DFT results

HSE06 gives LiAgSe (Cmme) a crystallographic density Dx of 4.841 g/cc, an average nearest-neighbour interatomic distance of 2.531 angstrom, a unit-cell parameter a of 6.228 angstrom, a b lattice parameter of 6.792 angstrom, a unit-cell parameter c of 6.285 angstrom and an average distance from the Se site to its 6 nearest neighbors of 2.561 angstrom.

r2SCAN+rVV10 gives PtMoTe4 (P-6m2) a crystallographic density Dx of 8.561 g/cc, an average nearest-neighbour interatomic distance of 2.719 angstrom, a unit-cell parameter a of 3.660 angstrom, a unit-cell parameter c of 13.40 angstrom and an average distance from the Pt site to its 6 nearest neighbors of 2.692 angstrom.

r2SCAN gives Ru2RhNi (P2/m) a crystallographic density Dx of 11.67 g/cc, an average nearest-neighbour interatomic distance of 2.626 angstrom, a unit-cell parameter a of 4.534 angstrom, a b lattice parameter of 2.650 angstrom, a unit-cell parameter c of 4.561 angstrom and an interaxial angle β in the conventional cell of 109.2 degrees.

r2SCAN gives TiIrSi2 (Pmn21) a crystallographic density Dx of 8.777 g/cc, an average nearest-neighbour interatomic distance of 2.499 angstrom, a unit-cell parameter a of 3.900 angstrom, a b lattice parameter of 5.732 angstrom, a unit-cell parameter c of 5.014 angstrom and an average distance from the Ir site to its 7 nearest neighbors of 2.503 angstrom.

HSE06 gives cubic BaTiO3 (Pm-3m) a crystallographic density Dx of 6.156 g/cc, an average nearest-neighbour interatomic distance of 2.153 angstrom, a unit-cell parameter a of 3.977 angstrom and an average distance from the Ti site to its 6 nearest neighbors of 1.988 angstrom. Experiment gives it a density of 6.02 g/cm³ (cubic) and a = 3.98 Å (E2_1 (perovskite type), listed as cubic, diffraction).

r2SCAN gives NbV3W2 (P3m1) a crystallographic density Dx of 11.38 g/cc, an average nearest-neighbour interatomic distance of 2.663 angstrom, a unit-cell parameter a of 4.356 angstrom, a unit-cell parameter c of 5.446 angstrom, an average distance from V to its 14 nearest neighbors of 2.860 angstrom and an average distance from Nb to its 14 nearest neighbors of 2.876 angstrom.

r2SCAN predicts that chalcopyrite ZnSiSb2 has a crystallographic density Dx of 5.094 g/cc, an average nearest-neighbour interatomic distance of 2.605 angstrom, a unit-cell parameter a of 6.064 angstrom, a unit-cell parameter c of 11.95 angstrom and an average distance from Si to its 4 nearest neighbors of 2.597 angstrom.

r2SCAN predicts that Zr2Zn3In (Pmm2) has a crystallographic density Dx of 7.468 g/cc, an average nearest-neighbour interatomic distance of 2.626 angstrom, a unit-cell parameter a of 3.257 angstrom, a b lattice parameter of 4.382 angstrom, a unit-cell parameter c of 7.687 angstrom and an average distance from the In site to its 3 nearest neighbors of 2.610 angstrom.

r2SCAN gives ZrIr2Zn (Fm-3m) a crystallographic density Dx of 14.36 g/cc, an average nearest-neighbour interatomic distance of 2.729 angstrom, a unit-cell parameter a of 6.302 angstrom and an average distance from the Ir site to its 8 nearest neighbors of 2.729 angstrom.

PBEsol predicts that TiAgAu (I4mm) has a crystallographic density Dx of 11.89 g/cc, an average nearest-neighbour interatomic distance of 2.781 angstrom, a unit-cell parameter a of 3.400 angstrom, a unit-cell parameter c of 8.519 angstrom and an average distance from the Ag site to its 14 nearest neighbors of 2.976 angstrom.

r2SCAN gives CuAu-ordered InGaSb2 (P-4m2) (m/n superlattice, m = 1, n = 1) a crystallographic density Dx of 5.560 g/cc, an average nearest-neighbour interatomic distance of 2.718 angstrom, a unit-cell parameter a of 4.483 angstrom, a unit-cell parameter c of 6.363 angstrom, an average distance from In to its 4 nearest neighbors of 2.813 angstrom and an average distance from Ga to its 4 nearest neighbors of 2.686 angstrom.

PBEsol predicts that Ru4Ni2AlGa5 (I4mm) has a crystallographic density Dx of 9.642 g/cc, an average nearest-neighbour interatomic distance of 2.541 angstrom, a unit-cell parameter a of 4.224 angstrom, a unit-cell parameter c of 17.32 angstrom, an average distance from Al to its 14 nearest neighbors of 2.712 angstrom and an average distance from Ga to its 14 nearest neighbors of 2.731 angstrom.

r2SCAN gives LaSbO4 (I41/a) a crystallographic density Dx of 6.251 g/cc, an average nearest-neighbour interatomic distance of 1.992 angstrom, a unit-cell parameter a of 5.426 angstrom, a unit-cell parameter c of 11.72 angstrom and an average distance from the Sb site to its 4 nearest neighbors of 1.892 angstrom.

PBEsol gives WTi4C5 (P-6m2) a crystallographic density Dx of 6.928 g/cc, an average nearest-neighbour interatomic distance of 2.168 angstrom, a unit-cell parameter a of 2.972 angstrom, a unit-cell parameter c of 13.64 angstrom and an average distance from the Ti site to its 6 nearest neighbors of 2.198 angstrom.

r2SCAN predicts that Ag2ZnGeSe4 (I-42m) has a crystallographic density Dx of 5.596 g/cc, an average nearest-neighbour interatomic distance of 2.465 angstrom, a unit-cell parameter a of 5.628 angstrom, a unit-cell parameter c of 12.55 angstrom and an average distance from the Se site to its 4 nearest neighbors of 2.537 angstrom.

r2SCAN predicts that Hg4S3Se (Cm) has a crystallographic density Dx of 7.548 g/cc, an average nearest-neighbour interatomic distance of 2.576 angstrom, a unit-cell parameter a of 14.06 angstrom, a b lattice parameter of 4.235 angstrom, a unit-cell parameter c of 7.335 angstrom and an interaxial angle β in the conventional cell of 100.0 degrees.

r2SCAN predicts that Pb4ZnCuO6 (C2/m) has a crystallographic density Dx of 9.377 g/cc, an average nearest-neighbour interatomic distance of 2.092 angstrom, a unit-cell parameter a of 5.326 angstrom, a b lattice parameter of 13.15 angstrom, a unit-cell parameter c of 5.371 angstrom and an interaxial angle β in the conventional cell of 97.07 degrees.

r2SCAN predicts that Cd2PbSe2S2 (Fmm2) has a crystallographic density Dx of 5.378 g/cc, an average nearest-neighbour interatomic distance of 2.566 angstrom, a unit-cell parameter a of 8.313 angstrom, a b lattice parameter of 8.499 angstrom, a unit-cell parameter c of 11.43 angstrom and an average distance from the Pb site to its 4 nearest neighbors of 2.586 angstrom.

r2SCAN gives Ca3ZnAl3In2 (P-62m) a crystallographic density Dx of 3.927 g/cc, an average nearest-neighbour interatomic distance of 2.895 angstrom, a unit-cell parameter a of 7.449 angstrom, a unit-cell parameter c of 4.367 angstrom and an average distance from the In site to its 9 nearest neighbors of 3.081 angstrom.

r2SCAN predicts that GeAl2ZrO6 (P-3m1) has a crystallographic density Dx of 4.599 g/cc, an average nearest-neighbour interatomic distance of 1.909 angstrom, a unit-cell parameter a of 3.379 angstrom, a unit-cell parameter c of 11.46 angstrom and an average distance from the Ge site to its 6 nearest neighbors of 2.321 angstrom.

r2SCAN gives YAsO3 (R3m) a crystallographic density Dx of 4.047 g/cc, an average nearest-neighbour interatomic distance of 1.875 angstrom, a unit-cell parameter a of 6.092 angstrom, a unit-cell parameter c of 8.113 angstrom and an average distance from the Y site to its 6 nearest neighbors of 2.293 angstrom.

r2SCAN predicts that TiNbRu2 (Cmcm) has a crystallographic density Dx of 9.429 g/cc, an average nearest-neighbour interatomic distance of 2.678 angstrom, a unit-cell parameter a of 6.247 angstrom, a b lattice parameter of 8.801 angstrom, a unit-cell parameter c of 4.393 angstrom and an average distance from the Nb site to its 8 nearest neighbors of 2.704 angstrom.

r2SCAN predicts that InN (F-43m) (-2.4% equibiaxial strain in (001)) has a crystallographic density Dx of 6.952 g/cc, an average nearest-neighbour interatomic distance of 2.155 angstrom, a shortest bond length from N to its first coordination sphere of 2.155 angstrom, a distance from nitrogen to the furthest atom in its first coordination sphere of 2.155 angstrom and an out-of-plane strain normal to (001) of 3.100 %. Measurements on unstrained InN (cubic, F-43m) find a density of 6.97 g/cm³ (X-ray).

r2SCAN gives TaNb2N3 (P31m) a crystallographic density Dx of 8.652 g/cc, an average nearest-neighbour interatomic distance of 1.975 angstrom, a unit-cell parameter a of 5.483 angstrom, a unit-cell parameter c of 6.026 angstrom and an average distance from the Nb site to its 4 nearest neighbors of 2.084 angstrom.